DFT results

| Formula | Symmetry | System | Theory | Remark | Result |
|---|---|---|---|---|---|
| MgLaNi2Ga2 | P-3m1 | (0001)-plane biaxial strain: +1.6% | SevenNet-l3i5 (machine-learned potential) | - | strain energy 4.624 meV/atom; mean in-plane normal stress in the tension-positive convention 2.542 GPa |
| BiNbO4 | Cmc21 | +1% uniaxial strain along [100] | PET-OMat-S (machine-learned potential) | - | strain energy 1.025 meV/atom; uniaxial stress σ (positive in tension) 2.275 GPa |
| GaAlPSb | P3m1 | +1.12% [0001]/[11-20] shear strain | PET-MAD-S 1.6 (machine-learned potential) | - | strain energy 0.229 meV/atom; τ 0.296 GPa |
| MoCu2B4 | Immm | under uniaxial strain of +1.5% in the [010] direction | PET-OMat-S (machine-learned potential) | - | strain energy 1.506 meV/atom; uniaxial stress σ (positive in tension) 3.553 GPa |
| phi-AgIn2 | I4/mcm | under uniaxial strain of -0.75% in the [001] direction | HISS | doubtful: the k-mesh, or the interpolation on it, may be too coarse | strain energy 0.112 meV/atom; uniaxial stress σ (positive in tension) -0.454 GPa |
| Ti3Se4 | C2/m | +1.5% strain along [001], no Poisson relaxation | PET-OMat-S (machine-learned potential) | - | strain energy 1.405 meV/atom; uniaxial stress σ (positive in tension) 1.479 GPa |
| GaB3N2P2 | - | sheet, -1% uniaxial strain in its plane, at right angles to a shortest lattice vector | GGA-PBEsol | - | strain energy 1.297 meV/atom; uniaxial stress as force per unit width (positive for tension) -1.987 N/m |
| LiCuAg3Zn4 | Imm2 | (010) plane strained biaxially by +1.5%, remaining dimensions unchanged | PET-OMat-S (machine-learned potential) | - | strain energy 3.606 meV/atom; mean in-plane normal stress in the tension-positive convention 2.412 GPa |
| C12H8O4S4 | C2221 | (001) plane strained biaxially by +2.4%, remaining dimensions unchanged | rVV10 | - | strain energy 2.125 meV/atom; mean in-plane normal stress in the tension-positive convention 1.090 GPa |
| TiAu4 | I4/m | +2% biaxial strain in the (001) plane | GGA-PBEsol | - | strain energy 4.255 meV/atom; mean in-plane normal stress in the tension-positive convention 2.030 GPa |
| wurtzite CdSe | - | under uniaxial strain of +2.4% in the [1-100] direction | MACE-MPA-0+D3(BJ) (machine-learned potential) | - | strain energy 1.724 meV/atom; uniaxial stress σ (positive in tension) 0.820 GPa |
| hcp Al | P63/mmc | +3.6% shear strain between [0001] and [11-20] | MEAM (force field) | - | strain energy 1.808 meV/atom; τ 0.964 GPa |
| TiPt7 | I4/mmm | (001)-plane biaxial strain: +1% | EAM (force field) | - | strain energy 1.755 meV/atom; mean in-plane normal stress in the tension-positive convention 1.792 GPa |
| Pb4SnS3Se2 | I4/mmm | under uniaxial strain of -2% in the [110] direction | N12 | - | strain energy 4.842 meV/atom; uniaxial stress σ (positive in tension) -2.829 GPa |
| Sr2LaFe3O9 | P-3m1 | (0001)-plane biaxial strain: +0.5% | SevenNet-l3i5 (machine-learned potential) | - | strain energy 0.447 meV/atom; mean in-plane normal stress in the tension-positive convention 1.132 GPa |
| AuAgCl6 | P312 | (0001)-plane biaxial strain: +0.75% | r²SCAN | - | strain energy 0.230 meV/atom; mean in-plane normal stress in the tension-positive convention 0.356 GPa |
| MgGa2SnN4 | Pmm2 | under uniaxial strain of -2.4% in the [010] direction | SevenNet-l3i5 (machine-learned potential) | - | strain energy 4.663 meV/atom; uniaxial stress σ (positive in tension) -4.835 GPa |
| Ti3Cu | Pm-3m | (110)-plane biaxial strain: +0.5% | EAM (force field) | - | strain energy 0.471 meV/atom; mean in-plane normal stress in the tension-positive convention 0.919 GPa |
| ZnTe | P6422 | -1% biaxial strain in the (10-10) plane | bond-order (force field) | - | strain energy 1.636 meV/atom; mean in-plane normal stress in the tension-positive convention -1.071 GPa |
| PdIn | Pm-3m | -1.5% biaxial strain in the (111) plane | PET-OMAD-S (machine-learned potential) | - | strain energy 5.258 meV/atom; mean in-plane normal stress in the tension-positive convention -3.303 GPa |
| 1T-TiS2 | P-3m1 | -1% uniaxial strain along [0001] | r2SCAN+D3(BJ) | - | strain energy 0.489 meV/atom; uniaxial stress σ (positive in tension) -0.478 GPa |
| Cd2Hg2Te3S | P1 | -1% uniaxial strain along [001] | GGA-PBEsol | doubtful: it relaxed to a cell whose proportions differ from the given one's by over 8% | strain energy 0.239 meV/atom; uniaxial stress σ (positive in tension) -0.219 GPa |
| Ni3ZnO7 | R-3 | (0001)-plane biaxial strain: -1% | PET-MAD-S 1.6 (machine-learned potential) | - | strain energy 2.192 meV/atom; mean in-plane normal stress in the tension-positive convention -3.550 GPa |
| Cd4ZnSTeSe3 | C2 | +2.4% strain along [010], no Poisson relaxation | GGA-PBEsol | - | strain energy 2.964 meV/atom; uniaxial stress σ (positive in tension) 1.593 GPa |
| SrRhIrGe2 | I-4m2 | +0.5% biaxial strain in the (110) plane | PET-MAD-S 1.6 (machine-learned potential) | - | strain energy 0.526 meV/atom; mean in-plane normal stress in the tension-positive convention 0.910 GPa |
| CrSn2 | P6222 | (0001)-plane biaxial strain: -0.75% | r²SCAN | doubtful | strain energy 0.988 meV/atom; mean in-plane normal stress in the tension-positive convention -0.912 GPa |
| higher manganese silicide Mn4Si7 | - | +1.6% strain along [001], no Poisson relaxation | r²SCAN | - | strain energy 3.682 meV/atom; uniaxial stress σ (positive in tension) 6.237 GPa |
| alpha-WC | - | +2.4% strain along [1-100], no Poisson relaxation | PET-MAD-S 1.6 (machine-learned potential) | - | strain energy 10.90 meV/atom; uniaxial stress σ (positive in tension) 13.97 GPa |
| Ta4AuC2As | P-6m2 | (0001)-plane biaxial strain: -0.8% | r²SCAN | - | strain energy 2.326 meV/atom; mean in-plane normal stress in the tension-positive convention -2.951 GPa |
| Mg4ZnS5 | R3m | +1.5% strain along [11-20], no Poisson relaxation | SevenNet-l3i5 (machine-learned potential) | - | strain energy 1.433 meV/atom; uniaxial stress σ (positive in tension) 1.345 GPa |
| N | P63/mmc | (0001)-plane biaxial strain: -1% | r2SCAN+D3(BJ) | - | strain energy 0.808 meV/atom; mean in-plane normal stress in the tension-positive convention -0.090 GPa |
| inverse spinel Mg2TiO4 | Imma | (001) plane strained biaxially by +3%, remaining dimensions unchanged | GGA-PBEsol | - | strain energy 18.91 meV/atom; mean in-plane normal stress in the tension-positive convention 9.248 GPa |